First-principles data

We ran r²SCAN ΔSCF on Ge_C–O_C in diamond (C) (charge -2, atom: O with 1 C at 1.26 Å and 1 Ge at 1.70 Å, part of the defect) (remark: such values missed their lab check) and found that its O 1s core-level shift with respect to the oxygen interstitial in the 0 charge state is -4.13 eV, its O 1s initial-state CLS vs. O_i (q = 0) is -3.57 eV and its O 1s XPS shift due to final-state effects (referenced to interstitial oxygen in the 0 charge state) is -0.56 eV.
We ran PBE0-D3(BJ)//ωB97X-D3(BJ) on the gas-phase dissociative electron attachment e⁻ + SnCl3(OiPr) → SnCl3⁻ + OiPr (remark: not checked against measurements) and found that its thermochemical threshold E_th(0 K) is -1.03 eV.
When V_O–H_i in α-quartz GeO2 (charge 0, spin 1/2, about C1 symmetry, nucleus: Ge with 3 O at 1.79 to 1.81 Å, with the most spin) is calculated with r²SCAN on HSE06 geometries (remark: this charge is never the stable one; the isotropic part lacks core polarization), the ⁷³Ge Fermi contact hyperfine interaction is -658 MHz and the anisotropic ⁷³Ge hyperfine coupling constant b (A∥ = a + 2b) is -12.1 MHz.
When gaseous SiMeI3 (name: triiodo(methyl)silane) is calculated with ωB97M-V//ωB97X-D3(BJ) (remark: not checked against measurements), the ionization energy without geometry relaxation is 9.37 eV, the adiabatic ionization energy (AIE) including structural rearrangement of the cation is 9.02 eV, the vertical electron affinity (VEA) is 0.11 eV, the adiabatic electron affinity (EA_a) is 1.30 eV and the VDE (anion) is 2.44 eV.